{"formula": "aluminum gallium antimonide AlGaSb2", "sg": "P-4m2, No. 115", "xc": "DFT-HSE06", "remark": "doubtful: it includes the strain energy of another functional's geometry", "energy of mixing from GaSb and AlSb in the F-43m structure [meV/atom]": 2.728}